DFT results

crystal & space group & theory & result \\
\hline
Y2BiAs & R-3m & r²SCAN+rVV10 & imaginary dielectric function ε$_{2}$ (interband only) at 3 eV 13; imaginary dielectric function ε$_{2}$ (interband only) at 5 eV 9.9 \\
CaIrPtGa$_{2}$ & P4/nmm & r²SCAN & electric field gradient V$_{zz}$ at Ca 1.81 ×10²¹ V/m²; Ca-site field-gradient asymmetry parameter 0.00; absolute value of the nuclear quadrupole coupling constant of calcium 1.79 MHz; highest pure quadrupole resonance frequency of calcium 0.383 MHz \\
Sr$_{3}$Al$_{2}$P$_{4}$ & Pnnm & r²SCAN+SOC & spin splitting of the valence band 0.00 meV; spin-splitting coefficient α$_{VB}$ 0.00 eV Å; SOC-induced conduction-band spin splitting 0.00 meV; conduction band spin splitting parameter α$_{c}$ 0.00 eV Å \\
Zr2Pd4Zn3 & C2/m & r²SCAN & CIE 1976 lightness 77; a* value 1; color parameter b* 3; colour coordinate C* (CIELAB) 3 \\
Li$_{3}$VO$_{4}$·8H$_{2}$O & Pc & r²SCAN+rVV10 & b-axis hole mass m$_{h}$,b 9.5 m_e; hole band mass in a direction inclined at 12° to [100] 18 m_e; valence-band hole effective mass at an angle of 12° to the reciprocal axis c* 49 m_e \\
CeFeSb2 & C2/m & r²SCAN & net spin moment 0.52 μ_B/atom \\
ordered Rb$_{0.5}$Na$_{0.5}$At & R$\bar{3}$m & r²SCAN+rVV10 & V/N 43.3 Å^3/atom \\
CsSnS3 & P-1 & r²SCAN+rVV10 & 5p orbital population per Cs atom (occupied states) 6.0; occupied Cs 5p band center relative to the valence band maximum -7.54 eV; 5s orbital population per Sn atom (occupied states) 1.2; occupied Sn 5s band center relative to the valence band maximum -7.83 eV; 5p orbital population per Sn atom (occupied states) 2.0; 3p orbital population per S atom (occupied states) 4.7 \\
RhCu$_2$SeS$_2$ & C2/m, monoclinic & r²SCAN & R at λ = 450 nm 41 %; R at λ = 550 nm 45 %; R at λ = 633 nm 43 %; R at λ = 650 nm 43 % \\
CaHg$_{2}$ & P6/mmm & r²SCAN & imaginary dielectric function ε$_{2}$ (interband only) at 3 eV 4.5; imaginary dielectric function ε$_{2}$ (interband only) at 5 eV 5.2 \\
Tl$_{2}$ZrBr$_{2}$Cl$_{4}$ & C2/m & r²SCAN+rVV10 & electron effective mass m* 2.10 m_e \\
Sc$_{2}$Ni$_{6}$B & Fm$\bar{3}$m & r²SCAN & net magnetization 0.092 T; spin polarization of the density of states at the Fermi level 48 % \\
CeLa$_2$Cs$_3$Se$_6$ & C2/m, monoclinic & r²SCAN+rVV10 & electron effective mass m* 1.00 m_e \\
K$_{4}$Nb$_{2}$Si$_{8}$O$_{23}$ & P$\bar{1}$ & r²SCAN & band gap pressure coefficient 47.4 meV/GPa; computed volumetric deformation potential of the energy gap -2.38 eV; computed change in the smallest direct energy gap per unit volumetric strain -2.45 eV; bulk modulus of elasticity 50.2 GPa \\
Ca$_{8}$Mg$_{2}$Sn & Immm & r²SCAN & imaginary dielectric function ε$_{2}$ (interband only) at 0.5 eV 69; imaginary dielectric function ε$_{2}$ (interband only) at 0.75 eV 40; imaginary dielectric function ε$_{2}$ (interband only) at 1 eV 29; imaginary dielectric function ε$_{2}$ (interband only) at 1.25 eV 20; imaginary dielectric function ε$_{2}$ (interband only) at 1.5 eV 13; imaginary dielectric function ε$_{2}$ (interband only) at 2 eV 8.1 \\
LiSn(CO$_{3}$)(PO$_{4}$) & P2$_{1}$/m & r²SCAN & energy above the convex hull 48 meV per atom; cohesion energy 5.22 eV per atom; volumetric mass density 3.36 g/cm³; formation enthalpy with spin-orbit coupling -1.974 eV per atom \\